isolated Ru adatom on Cu(111) covered with 0.25 ML of I
functional: transition-state theory on r2SCAN+rVV10
remark: not checked against measurements; the adatom is metastable, as it's lower once it enters or rearranges the surface; functionals disagree on its spin; the added element's arrangement is assumed; only a scale, as the barrier is under 3 kT
site-to-site jump frequency per path along the easiest direction at 400 °C: 2.2e+11 s⁻¹

adsorbed Ru monomer on a pseudomorphic Pd double layer on Mo(110)
functional: transition-state theory on RPBE with r2SCAN+rVV10's prefactor
remark: not checked against measurements; the adatom is metastable, as it's lower once it enters or rearranges the surface; the adatom is partly embedded, or the surface buckles under it; probably depends on the cell's size; the added element's arrangement is assumed
site-to-site jump frequency per path along the easiest direction at 25 °C: 8.1 s⁻¹
site-to-site jump frequency per path along the easiest direction at 100 °C: 1800 s⁻¹
site-to-site jump frequency per path along the easiest direction at 250 °C: 810000 s⁻¹
site-to-site jump frequency per path along the easiest direction at 400 °C: 2.4e+07 s⁻¹

single iron adatom on a bare TiN(100) surface
functional: transition-state theory on r2SCAN+rVV10
remark: this method missed its lab check on barriers
site-to-site jump frequency per path along the easiest direction at 25 °C: 230 s⁻¹
site-to-site jump frequency per path along the easiest direction at 100 °C: 24000 s⁻¹
site-to-site jump frequency per path along the easiest direction at 250 °C: 4.5e+06 s⁻¹
site-to-site jump frequency per path along the easiest direction at 400 °C: 8.4e+07 s⁻¹

a single Cu adatom on Rh(111) under 3% of biaxial tension
functional: transition-state theory on RPBE with PBEsol's prefactor
remark: not checked against measurements; the program warned about an electronic state; only a scale, as the barrier is under 3 kT
site-to-site jump frequency per path along the easiest direction at 250 °C: 2.1e+11 s⁻¹
site-to-site jump frequency per path along the easiest direction at 400 °C: 3.4e+11 s⁻¹

a single Mo adatom on W(110) under 1.5% of biaxial tension
functional: transition-state theory on RPBE with r2SCAN+rVV10's prefactor
remark: not checked against measurements
site-to-site jump frequency per path along the easiest direction at 25 °C: 0.072 s⁻¹
site-to-site jump frequency per path along the easiest direction at 100 °C: 36 s⁻¹
site-to-site jump frequency per path along the easiest direction at 250 °C: 43000 s⁻¹
site-to-site jump frequency per path along the easiest direction at 400 °C: 2.2e+06 s⁻¹

a single Mo adatom on Ru(0001) with W in a quarter of its top layer
functional: transition-state theory on RPBE with r2SCAN+rVV10's prefactor
remark: not checked against measurements; the added element's arrangement is assumed
site-to-site jump frequency per path along the easiest direction at 25 °C: 0.034 s⁻¹
site-to-site jump frequency per path along the easiest direction at 100 °C: 22 s⁻¹
site-to-site jump frequency per path along the easiest direction at 250 °C: 35000 s⁻¹
site-to-site jump frequency per path along the easiest direction at 400 °C: 2.1e+06 s⁻¹

a single Ru adatom on one layer of pseudomorphic Pt on Ir(111)
functional: transition-state theory on PBEsol with r2SCAN+rVV10's prefactor
remark: not checked against measurements; the added element's arrangement is assumed
site-to-site jump frequency per path along the easiest direction at 25 °C: 2.5e+09 s⁻¹
site-to-site jump frequency per path along the easiest direction at 100 °C: 9.5e+09 s⁻¹
site-to-site jump frequency per path along the easiest direction at 250 °C: 4.3e+10 s⁻¹

single Cu adatom on fcc Co(111)
functional: transition-state theory on r2SCAN+rVV10 with RPBE's prefactor
remark: this method missed its lab check on barriers; only a scale, as the barrier is under 3 kT
site-to-site jump frequency per path along the easiest direction at 25 °C: 1.7e+11 s⁻¹
site-to-site jump frequency per path along the easiest direction at 100 °C: 2.7e+11 s⁻¹
site-to-site jump frequency per path along the easiest direction at 250 °C: 4.6e+11 s⁻¹
site-to-site jump frequency per path along the easiest direction at 400 °C: 6.1e+11 s⁻¹

one adsorbed N atom on an Al(111) substrate
functional: transition-state theory on r2SCAN+rVV10
remark: this method missed its lab check on barriers
site-to-site jump frequency per path along the easiest direction at 25 °C: 0.37 s⁻¹
site-to-site jump frequency per path along the easiest direction at 100 °C: 200 s⁻¹
site-to-site jump frequency per path along the easiest direction at 250 °C: 270000 s⁻¹
site-to-site jump frequency per path along the easiest direction at 400 °C: 1.5e+07 s⁻¹

lone Ru adatom on the Ir-alloyed Ta(110) surface, with Ir in 25% of top-layer sites
functional: transition-state theory on PBEsol with r2SCAN+rVV10's prefactor
remark: not checked against measurements; the added element's arrangement is assumed
site-to-site jump frequency per path along the easiest direction at 25 °C: 0.0011 s⁻¹
site-to-site jump frequency per path along the easiest direction at 100 °C: 1.4 s⁻¹
site-to-site jump frequency per path along the easiest direction at 250 °C: 4700 s⁻¹
site-to-site jump frequency per path along the easiest direction at 400 °C: 420000 s⁻¹